Computed values

PET-MAD-S 1.6 (machine-learned potential) predicts that C3Ge13 (R3m, no. 160) has a lowest optical phonon at the zone centre (negative if imaginary) of 33.57 cm⁻¹.